Computed values

1. Nb₂Se₉(010) (P-1)/Ga₂O₃(100) (C2/m): r²SCAN+rVV10 with HSE06 band edges valence band step from the substrate to the film 1.84 eV, conduction band step from the substrate to the film -0.835 eV